Within r2SCAN, Rb2Sn4O7 in P-1 is found to have a per-atom electron population of the occupied O(2p) states of 5.1 and an O 2p-band center vs. VBM (occupied states) of -3.42 eV.
TiV₈Mo₃ in P3m1, #156 was studied in r2SCAN, where its Drude plasma energy ħΩ_p equals 3.13 eV, its rms Fermi velocity ⟨v_F²⟩^(1/2) equals 3.11 ×10⁵ m/s, its electrical resistivity times electron MFP equals 16.1 ×10⁻¹⁶ Ω m², its ωp,min equals 2.07 eV, its maximum plasma frequency equals 3.55 eV and its resistivity–mean free path product along the best axis equals 12.9 ×10⁻¹⁶ Ω m².
Within r2SCAN, Mg₂Ir₅PtB₂ in P4/mbm, #127 is found to have a CIELAB lightness L* of 80, a CIELAB a* of -1, a b* coordinate in CIELAB colour space of 4 and a metric chroma C*ab of 4.
Within r2SCAN+rVV10, Fr2RbTaTe4 in I-42m (remark: elastically unstable) is found to have a C11 of 28.7 GPa, a C12 of 4.8 GPa, a C13 of 4.6 GPa, a C33 of 28.0 GPa, a C44 of -2.7 GPa and a C66 of -2.0 GPa.
Within r2SCAN+U+rVV10, CsBaFe2Br8 in P1 is found to have a closest Fe–Br contact distance of 2.32 Å, a closest Ba–Br contact distance of 3.14 Å and a closest Cs–Br contact distance of 3.53 Å.
WRh₂Ir in Amm2, #38 was studied in r2SCAN, where its closest Rh–Ir contact distance equals 2.69 Å, its first-neighbor distance r(Rh–Rh) equals 2.69 Å and its closest W–Rh contact distance equals 2.69 Å.
Within r2SCAN, Zr₃AgZn₂ in P4/mmm, #123 is found to have a main component Vzz of the EFG tensor at Ag of -3.34 ×10²¹ V/m², an asymmetry parameter η of the Ag EFG tensor of 0.00, a main component Vzz of the EFG tensor at Zn of -0.73 ×10²¹ V/m², an asymmetry parameter η of the Zn EFG tensor of 0.00, an abs(CQ) for Zn of 2.16 MHz and a highest zero-field quadrupole resonance frequency of the Zn nuclei of 0.648 MHz.
PbCrReO₆ in P312, #149 was studied in r2SCAN+U, where its E_above_hull equals 44 meV atom⁻¹, its density ρ equals 7.43 g/cm^3 and its heat of formation with spin-orbit effects included equals -1.848 eV/atom.
Within r2SCAN+U shifted to the HSE06 gap, SrEuNiWO₆ in F-43m, #216 is found to have a long-wavelength refractive index of 2.31, a high-frequency dielectric constant ε∞ of 5.35, a refractive index at 589 nm of 2.63, an absorption threshold for vertical transitions at α = 1 μm⁻¹ of 1.92 eV, a calculated absorption onset energy minus bandgap of 0.09 eV and an absorption threshold for vertical transitions at α = 10 μm⁻¹ of 1.97 eV.
Within r2SCAN, Y₃Ni₇Cu₂ in R-3m, #166 is found to have a reflectivity (450 nm) of 56 %, a reflectivity (550 nm) of 58 %, a reflectivity (633 nm) of 62 % and a reflectivity (650 nm) of 64 %.
SrAg₂Au₁₀ in Fmmm, #69 was studied in r2SCAN, where its Sr 4d partial density of states at the Fermi level per eV per Sr atom equals 0.25, its Ag 4d partial density of states at the Fermi level per eV per Ag atom equals 0.046 and its Au 5d partial density of states at the Fermi level per eV per Au atom equals 0.062.
Within r2SCAN, FeRh2Al8 in Immm is found to have a Fe 3d partial density of states at the Fermi level per eV per Fe atom of 0.39, a Rh 4d partial density of states at the Fermi level per eV per Rh atom of 0.13 and an Al 3p partial density of states at the Fermi level per eV per Al atom of 0.12.
Within r2SCAN, Sr₂AgAu in P2₁/m, #11 is found to have a C44 of 19.8 GPa, a C55 of 15.7 GPa, a C66 of 21.4 GPa, a C15 of -0.8 GPa, a C25 of -0.9 GPa and a C35 of 2.4 GPa.
Within r2SCAN, Ti₆Ga₂C in P4/mmm, #123 is found to have an avg. Bader charge (Ti) of 0.92 e, an avg. Bader charge (Ga) of -1.63 e and an avg. Bader charge (C) of -2.28 e.
Within r2SCAN+rVV10, MnGeOSe in P4/nmm, #129 is found to have a main component Vzz of the EFG tensor at Se of 3.01 ×10²¹ V/m² and an asymmetry parameter η of the Se EFG tensor of 0.41.
NaLuSe₂ in R-3m, #166 was studied in r2SCAN+rVV10, where its mean atoms-in-molecules (AIM) basin volume for Na equals 9.4 Å³, its mean atoms-in-molecules (AIM) basin volume for Lu equals 14.4 Å³ and its mean atoms-in-molecules (AIM) basin volume for Se equals 36.3 Å³.